Simulation summary

r²SCAN gives cleavage along the (101) plane of titanium dioxide in P4_2/mnm, no. 136 (rutile phase, oxygen termination on both faces, cut through a 0.97 Å interlayer gap) (remark: on a k-mesh that may miss the band edges) a calculated band-gap energy at an unrelaxed cleavage opening of 1.05 Å of 1.69 eV, a calculated band-gap energy at an unrelaxed cleavage opening of 1.4 Å of 1.68 eV, a calculated band-gap energy at an unrelaxed cleavage opening of 1.9 Å of 1.67 eV, a calculated band-gap energy at an unrelaxed cleavage opening of 2.6 Å of 1.68 eV and a calculated band-gap energy at an unrelaxed cleavage opening of 3.6 Å of 1.68 eV.
r2SCAN+rVV10//rev-vdW-DF2 predicts that the reaction Al(CH3)2Cl* + ZrBr4* → Al(CH3)2BrCl* + ZrBr3* on Al-terminated D023-ZrAl3(110) (remark: this method puts whole depositions too far uphill) has a ΔrE for separately adsorbed species of 0.98 eV.
TASK predicts that N on O's site near the interface of amorphous Al2O3 on amorphous InGa3Zn2O8 (5.2 Å into the amorphous Al2O3 from interface 1, at a site bonded to 4 Al) (remark: one site in one model; a metastable level in HSE06; includes a wider rearrangement of the stack; the same calculation in HSE06 missed its lab check) has a (+3/+2) charge transition level above the a-InGa3Zn2O8 VBM of 0.98 eV and a (+2/0) charge transition level above the a-InGa3Zn2O8 VBM of 0.59 eV.
binary-encounter-Bethe (BEB) theory on Hartree-Fock orbitals with an ωB97M-V threshold predicts that gaseous Ti(CH2tBu)Cl3 (name: trichloro(neopentyl)titanium) (remark: not checked against measurements) has an electron-impact ionization rate constant (Maxwellian EEDF, Te = 2 eV) of 3e-16 m³/s, an electron-impact ionization rate constant (Maxwellian EEDF, Te = 3 eV) of 3.2e-15 m³/s, an electron-impact ionization rate constant (Maxwellian EEDF, Te = 5 eV) of 2.6e-14 m³/s and an electron-impact ionization rate constant (Maxwellian EEDF, Te = 10 eV) of 1.5e-13 m³/s.
optB88-vdW//rev-vdW-DF2 gives the reaction Mo((CH3)3CN)2(N(CH3)2)2* → Mo((CH3)3CN)(N(CH3)2)2* + (CH3)3CN* on Mo(321) precovered with 1.8 (CH3)3CN per nm² (1.67 nm² cell) (remark: the same calculation in rev-vdW-DF2 missed its lab check on clean surfaces' barriers; it may split as it lands) a forward barrier Ea,fwd, referenced to the adsorbed reactant of 0.61 eV.
rev-vdW-DF2//r2SCAN+rVV10 gives the reaction Si-H* + Ti(NMe2)4 → Si-Ti(NMe2)3* + HNMe2 (ligand exchange on a hydrogen-ended surface) on Si(110) with all top-layer Si atoms singly H-terminated (simulation cell of area 1.25 nm²) (remark: not checked against measurements) a reaction energy from separated reactants to separated products of 0.09 eV.
r2SCAN+rVV10 gives a Cl atom (bonded to B, and to Co of the surface; one of 3 alike) of intact adsorbed BCl3 on adsorbate-free Co (0001) facet (adsorbed at a surface density of 1.19 × 10¹⁴ per cm²) (remark: at best metastable, as a reacted form is lower) a bond length d(Cl-B) of 1.90 Å, a d(Cl–Co_surf) of 2.39 Å and a height above the topmost non-hydrogen atom of the adsorbate-free surface of 2.5 Å.
r2SCAN with semicore states gives an O atom (bonded to 3 In and 1 Ga at 1.98 to 2.31 Å) in amorphous mixed oxide of indium, gallium and zinc in the atomic proportions 3:2:1 (defect-free quenched configuration #5) (remark: such values missed their lab check; a learned potential made the glass) a ¹⁷O C_Q of 1.88 MHz.
r²SCAN predicts that Br bound to a monovacancy in platinum in Fm-3m, no. 225 (nearest neighbors of Br: 12 Pt) (remark: run without spin, though r2SCAN would give the crystal moments) has a minimum Br-Pt distance of 2.53 Å and an off-centre distance of bromine from the closest ideal platinum site (vacated) of 0.47 Å.
ωB97X-D3(BJ) gives gas-phase abstraction from MoCl5 by GeH3 to form MoCl4 and GeH3Cl a Hirshfeld atomic charge of molybdenum in product 1 of 0.61 e, a new Ge–Cl bond length in the second product of 2.15 Å, a Mayer bond order (MBO) of the newly formed Ge–Cl bond in the second product of 1.01 and a Hirshfeld (stockholder) charge on the second product's Ge atom of 0.33 e.
rev-vdW-DF2 gives the Co(CO)2(NO)* fragmentation step giving Co(CO)2* + NO* on a CoSi2(110) slab with an Co/Si mixed termination (remark: this method puts whole depositions too far uphill) a ΔrE for separately adsorbed species of -0.04 eV.
optB88-vdW//rev-vdW-DF2 gives the reaction Ru(CH2CHCHCH2)(PhEt)* → Ru(CH2CHCHCH2)* + PhEt* on Ru(0001) precovered with 10.1 H per nm² (1.59 nm² cell, PhEt: ethylbenzene) (remark: the same calculation in rev-vdW-DF2 missed its lab check on clean surfaces' barriers; the search may have missed a lower arrangement of the layer; the clean surface was searched harder than the layer) a ΔETS relative to the clean surface (gas-phase reference for both) of 0.53 eV.
binary-encounter-Bethe (BEB) theory on G0W0 levels//ωB97X-D3(BJ) predicts that gaseous GeCp(OH) (name: (cyclopentadienyl)(hydroxo)germanium) (remark: not checked against measurements) has a total ionisation cross section σ_ion for 70 eV electrons of 17.9 Å², a total ionisation cross section σ_ion for 100 eV electrons of 17.3 Å², a total ionisation cross section σ_ion for 200 eV electrons of 13.5 Å², a total ionisation cross section σ_ion for 500 eV electrons of 7.88 Å² and a total ionisation cross section σ_ion for 1000 eV electrons of 4.76 Å².
RPBE on r2SCAN geometries predicts that Ge on Ta's site in amorphous Ta50Si20N30 (mean over sites) (remark: not checked against measurements; a learned potential made the glass) has an E_sub with μ_Ge and μ_Ta set to the bulk elements of 1.96 eV.
ωB97M-V/SMD//B3LYP-D4 gives the acidic hydrolysis of the Si-Si bond of SiH(SiH3)F-SiH3 (Si cluster model) by H3O⁺(aq) (3 additional explicit waters, etchant concentration 1 mol/L, direct mechanism with no adduct formation, alternative to the lowest-energy path located) (remark: this method missed its lab check; probably too high, as the hydronium must stay beside the bond) an activation free energy at 25 °C (largest rise from the reactants or any earlier minimum) of 161.8 kJ mol⁻¹.
r2SCAN+rVV10 gives the reaction S-S + H2 → S-H + H-S of one molecule with one S-S bond in a-GeS2 (typical-bond average, N = 2) (remark: this method missed its lab check on reaction energies; a learned potential made the glass; many such bonds gave no path; at some sites it includes a lasting rearrangement of the glass) a product-state energy with the free molecule plus empty glass as the zero of energy (negative = more stable) of -0.82 eV.
r2SCAN+rVV10 gives the band of the O-H stretch of weakly hydrogen-bonded OH bonded to Hf and Si (one mode per cell) at the reacting site after the step O-H* + O-Hf(OMe)3* → (O)2Hf(OMe)2* + MeOH (earlier: Hf(OMe)4 monomer binds at O-H and loses OMe as MeOH) on amorphous SiO2 with 4.1 OH per nm² (1.5 nm² cell) (remark: such values missed their lab check in r2SCAN+rVV10; one small patch, and a learned potential made the glass; the product may have lower forms; rough for a hydrogen-bonded group) a 0→1 transition wavenumber (Morse oscillator estimate) of 3520 cm^-1.
B2GP-PLYP-D3(BJ)//ωB97X-D3(BJ) gives the gas-phase ion-pair formation e⁻ + LaCl2(NHtBu) → LaCl(NHtBu)⁺ + Cl⁻ + e⁻ (remark: not checked against measurements) a thermochemical threshold Eth(0 K) of 6.90 eV.
transition-state theory with Eckart tunneling on PW6B95-D3(BJ)//ωB97X-D3(BJ) predicts that TaH3Cl2 + SiH4 → TaH4Cl + SiH3Cl (gas-phase ligand exchange) (remark: not checked against measurements) has a base-10 logarithm of the limiting high-pressure rate constant k∞ in cm³ molecule⁻¹ s⁻¹ at 100 °C of -25.7, a base-10 logarithm of the limiting high-pressure rate constant k∞ in cm³ molecule⁻¹ s⁻¹ at 200 °C of -22.3, a base-10 logarithm of the limiting high-pressure rate constant k∞ in cm³ molecule⁻¹ s⁻¹ at 300 °C of -20.6 and a base-10 logarithm of the limiting high-pressure rate constant k∞ in cm³ molecule⁻¹ s⁻¹ at 400 °C of -19.6.
r²SCAN predicts that an O atom (bonded to 3 Ga; 3.68 Å from the defect) at interstitial H (charge -1; as a hydroxyl; nearest metals Ga at 2.5 Å, In at 2.7 Å, Ga at 2.8 Å, Ga at 3.0 Å and In at 3.1 Å) in amorphous In-Ga oxide (In:Ga = 1:2) (remark: such values missed their lab check; a learned potential made the glass; metals trap two of the electrons, and in HSE06 such forms are almost never as stable as charge +1) has a ¹⁷O C_Q of 5.98 MHz and an EFG tensor asymmetry of 0.26.
ωB97X-D3(BJ) gives the transition state of the gas-phase addition RuO4 + SiCl(CH3)3 → RuO3(Si(CH3)3(O))Cl (singlet reaction channel) an absolute frequency of the imaginary mode of 180 cm^-1 and a Hirshfeld partial charge summed over the first reactant's atoms of 0.09 e.
binary-encounter-Bethe (BEB) theory on Hartree-Fock orbitals with an ωB97M-V threshold gives gaseous Rh(O)H (name: hydridooxorhodium) (remark: not checked against measurements) an electron-impact ionization rate constant (Maxwellian EEDF, Te = 2 eV) of 1.7e-16 m³/s.
r2SCAN on r2SCAN+rVV10 geometries predicts that an N atom (bonded to 2 C and Hf, and to Al of the surface; one of 3 alike) of intact adsorbed Hf(NEtMe)4 on clean (10-10) surface of AlN (adsorbed at a surface density of 0.59 × 10¹⁴ per cm²) (remark: partly dissociated, with a bond stretched by over 18%; at best metastable, as a reacted form is lower) has a Bader effective charge of nitrogen in the ground state of -1.43 e, a N Bader charge (core-hole state, incl. hole charge) of -1.29 e, a number of electrons gained by the adsorbate on core-hole formation from Bader analysis, which overestimates the charge transfer of 0.18 and a CLS_max − CLS_min for N 1s over like atoms (initial state) of 0.36 eV.
RPBE//r2SCAN+rVV10 gives the reaction H(surface) + 1/2 Cl2(g) → Cl(surface) + 1/2 H2(g) on Cl-for-H exchanged 4H-SiC(000-1) (1.0 per nm²) starting from one H on every top C (cell area 0.98 nm²) (remark: r2SCAN+rVV10 missed its lab check on metals; on the hexagonally stacked one of this polytype's two terraces) an average reaction energy from zero to this coverage of 0.05 eV.
HSE gives wurtzite GaN with 4.17% Cr on the cation sublattice (stress-free, Ga46Cr2N48 SQS supercell, one configuration, monodomain) (remark: the same calculation in r2SCAN+rVV10 missed its lab check; uncertain, as one strain is very soft) a 33 component of the piezoelectric strain tensor d of 3.0 pm/V, a 31 component of the piezoelectric strain tensor d of -1.4 pm/V and a 15 component of the piezoelectric strain tensor d of -2.1 pm/V.
r2SCAN+rVV10 on r2SCAN geometries predicts that Pt interstitial in a-HfO2 (charge +4, Fermi level at the gap centre, ⟨lowest-energy site⟩ averaged over the simulation cells) (remark: not checked against measurements; a learned potential made the glass; the glass settled further in some cells) has an E_sol (ref. bulk Pt) of 5.68 eV and a formation energy with μ_Pt set to the energy of an isolated Pt atom of -0.43 eV.
r²SCAN gives Pt2Si in I4/mmm (in tension along [001], other stresses relaxed) a minimum eigenvalue of the acoustic tensor at 12.5% tensile strain of 14.2 GPa and a minimum eigenvalue of the acoustic tensor at 15% tensile strain of 8.0 GPa.
B3LYP-D4/C-PCM predicts that the first transition state in the aqueous cleavage of the Si-Si bond of Si(OH)-Si across the dimer of a nine-atom cage cut from Si(100) and capped with H (a cluster model of silicon) by F⁻ (3 further explicit waters, etchant at 1 mol/L, associative path; at this point: Si-F forms) has an imaginary-mode frequency νi (magnitude) of 80 cm^-1, a r(Si–F, forming) of 2.126 Å and an angle between the incoming and leaving groups at the reaction center of 79 °.
r2SCAN on r2SCAN+rVV10 geometries predicts that the adsorbed product of the step H2 → H* + H* (H2 dissociates at a bond to H) on bare InP(110) (coverage 0.68 per nm²) (remark: the product may have lower forms) has a vacuum-level shift upon adsorption (vs. the adsorbate-free surface) of -0.03 eV.
GGA-PBEsol gives a lone Ag adatom on stepped Os(0001) at the B step (triangular microfacet) a ΔE(terrace → step foot) of -0.445 eV.
B3LYP-D4/C-PCM with no outer waters predicts that the aqueous [Co(C2H4NO2)2(H2O)2]⁺ ion (octahedral, singlet, ligand bound by 2 amine N and 2 carboxyl O; ligand, in any protonation state: glycinate) has a maximum harmonic vibrational wavenumber of 3789 cm^-1.
HSE gives hafnium-site strontium in HZO in Pc, no. 7 (N↑ − N↓ equivalent to 1 μB at q = -1 and 0 μB at q = -2) (remark: one charge is never the lowest (negative U); the host also self-traps holes; from an extrapolated curve; such barriers missed their lab check, and real ones can be far lower) a ΔEb for hole capture, q = -2 (classical, from potential energy curves along the configuration coordinate) of 0.01 eV and a Marcus barrier for hole capture in charge state -2 of 0.03 eV.